Li2ThGe2 in I4/mmm, (001) face | RPBE | energy of nitrogen adsorption with the revised Perdew–Burke–Ernzerhof (RPBE) functional -1.05 eV
NbCoAl in Cmcm | RPBE (remark: −1.68 eV and −1.85 eV on other faces) | energy of nitrogen adsorption with the revised Perdew–Burke–Ernzerhof (RPBE) functional -1.36 eV
DyTm2Ru2GaGe2 in Cmcm, (010) face | RPBE | energy of nitrogen adsorption with the revised Perdew–Burke–Ernzerhof (RPBE) functional -1.14 eV
CaY2ThC5 in P2/m, (101) face | RPBE | energy of nitrogen adsorption with the revised Perdew–Burke–Ernzerhof (RPBE) functional -1.14 eV
hexagonal WSi2, (0001) face | RPBE | energy of nitrogen adsorption with the revised Perdew–Burke–Ernzerhof (RPBE) functional -0.85 eV
CaSc4O6 in Cmcm, (025) face | RPBE | energy of nitrogen adsorption with the revised Perdew–Burke–Ernzerhof (RPBE) functional -2.56 eV
C14 Mo2Co3Si | RPBE | energy of nitrogen adsorption with the revised Perdew–Burke–Ernzerhof (RPBE) functional -1.42 eV
Mn2Fe in I4/mmm, (103) face | RPBE (remark: relaxed again to a volume 11% smaller than its try's) | energy of nitrogen adsorption with the revised Perdew–Burke–Ernzerhof (RPBE) functional -1.39 eV
C14 LuTc2, (0001) face | RPBE | energy of nitrogen adsorption with the revised Perdew–Burke–Ernzerhof (RPBE) functional -0.90 eV | energy of oxygen adsorption with the revised Perdew–Burke–Ernzerhof (RPBE) functional -1.64 eV | difference in energy of adsorption (N minus O) at the GGA-RPBE level 0.74 eV
Tb2Tc3Ga in P63/mmc, (0001) face | RPBE | energy of nitrogen adsorption with the revised Perdew–Burke–Ernzerhof (RPBE) functional -1.05 eV | energy of oxygen adsorption with the revised Perdew–Burke–Ernzerhof (RPBE) functional -0.87 eV | difference in energy of adsorption (N minus O) at the GGA-RPBE level -0.19 eV
VCoP in P-62m, (11-21) face | RPBE | energy of nitrogen adsorption with the revised Perdew–Burke–Ernzerhof (RPBE) functional -1.38 eV
La3GaO in Pm-3m, (100) face | RPBE | energy of nitrogen adsorption with the revised Perdew–Burke–Ernzerhof (RPBE) functional -1.73 eV